Calculated properties

According to HSE06+D3, a sheet of ZnB2C8N8 (P-3m1) (2 layers) has an ionization energy of 10.81 eV.